{"compound": "cubic AlPt7", "space_group": "Fm-3m", "method": "PET-MAD-S 1.6 (machine-learned potential)", "shear modulus (Hill average) [GPa]": 65.43, "Young's modulus (Hill average) [GPa]": 178.9, "elastic constant C11 [GPa]": 290.0, "elastic constant C12 [GPa]": 192.3, "elastic constant C44 [GPa]": 79.57, "Poisson's ratio (Hill average)": 0.367}
{"compound": "tetragonal HgBa2Te2F2", "space_group": "P-4m2", "method": "SevenNet-0 (machine-learned potential)", "shear modulus (Hill average) [GPa]": 11.95, "Young's modulus (Hill average) [GPa]": 31.90, "elastic constant C11 [GPa]": 51.41, "elastic constant C12 [GPa]": 24.37, "elastic constant C13 [GPa]": 25.51, "elastic constant C33 [GPa]": 38.78}
{"compound": "trigonal InSi2HS", "space_group": "P3m1", "method": "rev-vdW-DF2", "shear modulus (Hill average) [GPa]": 21.85, "Young's modulus (Hill average) [GPa]": 52.81, "elastic constant C11 [GPa]": 110.5, "elastic constant C12 [GPa]": 29.15, "elastic constant C13 [GPa]": 11.81}
{"compound": "Fe2GeS4", "space_group": "I-42m", "method": "PET-OMat-S (machine-learned potential)", "shear modulus (Hill average) [GPa]": 19.34, "Young's modulus (Hill average) [GPa]": 48.76, "Poisson's ratio (Hill average)": 0.260, "longitudinal speed of sound in a polycrystal [km/s]": 4.119, "transverse speed of sound in a polycrystal [km/s]": 2.344, "elastic Debye temperature [K]": 280.9}
{"compound": "CuCd2GaSe4", "space_group": "I-4", "method": "PBEsol", "shear modulus (Hill average) [GPa]": 21.20, "Young's modulus (Hill average) [GPa]": 56.94, "elastic constant C11 [GPa]": 78.78, "elastic constant C12 [GPa]": 52.31, "elastic constant C13 [GPa]": 51.69, "elastic constant C33 [GPa]": 74.61}
{"compound": "monoclinic CaSr7As4", "space_group": "C2/m", "method": "PBEsol", "shear modulus (Hill average) [GPa]": 25.27, "Young's modulus (Hill average) [GPa]": 60.89, "highest zone-centre vibration of the computed cell [cm⁻¹]": 203.7, "energy of mixing from Sr2As and Ca2As in the I4/mmm structure [meV/atom]": -7.348, "Poisson's ratio (Hill average)": 0.205, "longitudinal speed of sound in a polycrystal [km/s]": 3.994}
{"compound": "tetragonal Pb3Rh4Y4Si", "space_group": "I4mm", "method": "PET-OMat-S (machine-learned potential)", "shear modulus (Hill average) [GPa]": 38.26, "Young's modulus (Hill average) [GPa]": 98.09, "highest zone-centre vibration of the computed cell [cm⁻¹]": 281.2, "energy of mixing from YRhSi and YRhPb in the P4/nmm structure [meV/atom]": 37.72, "Poisson's ratio (Hill average)": 0.282, "longitudinal speed of sound in a polycrystal [km/s]": 3.799}
{"compound": "trigonal AlSbSiS", "space_group": "P3m1", "method": "rev-vdW-DF2", "shear modulus (Hill average) [GPa]": 16.70, "Young's modulus (Hill average) [GPa]": 41.91, "elastic constant C11 [GPa]": 98.94, "elastic constant C12 [GPa]": 23.14, "elastic constant C13 [GPa]": 11.72}